First-principles data

InGa3Al2N6 (space group #156), Cd incorporated on the Ga sublattice (Cd_Ga) (site 1 of 3), 1 out of 12 by DFT-r2SCAN → ΔE_sub 3.7 eV
Ga4Al6P5Sb5 (space group Cm) by DFT (LDA) (remark: doubtful: it includes the strain energy of another functional's geometry) → E_form -0.2 eV atom⁻¹
VCdI4 (space group #12) by MACE-MPA-0+D3(BJ) (machine-learned potential) → B_0 18 GPa
Fe2Ir2Mn2AlGa (space group #115) by DFT-HSE06 (remark: doubtful) → atomic volume 14 Å³ per atom
BaMg3 (space group #194) by DFT-r2SCAN → lattice parameter a 7.737 Å, c lattice constant 5.307 Å, mass density 2.538 g/cm³, mean nearest-neighbour distance 3.308 Å, shortest interatomic distance d_min 3.163 Å
Y2TaNbO8 (space group Cm), Mo substituting for Ta, 1 in 4 by DSH (remark: doubtful) → calculated widest DOS gap near the Fermi level E_F 3.808 eV
(110) YbGa surface (space group #221), 5.0 Å thick layer by MS-PBEl (remark: doubtful) → mean density of states in a window of roughly ±0.2 eV centred on E_F 0.807 states/eV per atom
Nb3W2Mo4 (space group #164) by DFT-PBEsol (remark: doubtful) → mean density of states in a window of roughly ±0.2 eV centred on E_F 0.523 states/eV per atom
(010) WSi2C3 surface (space group #44), 4.8 Å thick layer by r²SCAN+SOC (remark: doubtful: it includes the strain energy of another functional's geometry) → surface formation energy 1.6 J/m^2
ScZrPd4Ga2 (space group #187) by MS1 → mean density of states in a window of roughly ±0.4 eV centred on E_F 0.534 states/eV per atom
(10-11) hexagonal vanadium diboride surface, 3.9 Å thick layer by mBEEF → work function 4.9 eV; vs measured: VB2 (P6/mmm): work function 3.95 eV (Richardson work function, thermionic emission)
CeCuOS (space group P4/nmm), (100) surface, 5.8 Å film by DFT-PBEsol → work function 3.0 eV
Hf3Zn3N (space group #227), Pt incorporated on the Zn sublattice (Pt_Zn) (6-fold site), 1 out of 12 by SG4 → mean density of states in a window of roughly ±0.4 eV centred on E_F 0.563 states/eV per atom
(100) SrRhGe3 surface (space group #107), 8.8 Å thick layer by r²SCAN+SOC (remark: doubtful: it includes the strain energy of another functional's geometry) → surface formation energy 0.9 J/m^2
YSc6GaN8 (space group #25), neutral Sc monovacancy (V_Sc) (site 2 of 6), vs. pure elements, 32 atoms/cell by DFT-HSE06 (remark: doubtful: it includes the strain energy of another functional's geometry) → energy of formation 11.2 eV
Y3ZnN (space group #63) by BEEF-vdW → mean density of states in a window of roughly ±0.4 eV centred on E_F 0.855 states/eV per atom
TaNb4TiC3 (space group #8), neutral Ta monovacancy (V_Ta), 36-atom host supercell by BLYP → mean density of states in a window of roughly ±0.4 eV centred on E_F 0.586 states/eV per atom
Fe3Ga2 (space group R-3m) by DFT-PBEsol → atomic volume 12 Å³ per atom
MgCdZn2O4 (space group Pmm2) by DFT-r2SCAN → calculated widest DOS gap near the Fermi level E_F 1.229 eV, calculated E_gap (HOMO-LUMO) 1.229 eV
BaMgS2, (001) film, about 9 Å thick (on the ordered crystal's own axes), with Pb for the outermost Ba by HISS → electron affinity 3.5 eV
Y3Cu4Si2 (space group #12), neutral Y monovacancy (V_Y) (site 2 of 2), vs. pure elements, 27 atoms/cell by PET-OMat-S (machine-learned potential) → energy of formation 3.8 eV
(101) Li6S2Se surface (space group #139), 4.0 Å thick layer by HSE06+BSE → binding energy E_b of the lowest-energy direct exciton 1.703 eV, lowest dipole-allowed exciton energy 2.324 eV
(110) HfTiMoCu surface (space group #99), 6.9 Å thick layer by mTASK → work function 3.8 eV
Al2In2NPAs2 (space group #25) by DFT-r2SCAN → E_form -0.4 eV atom⁻¹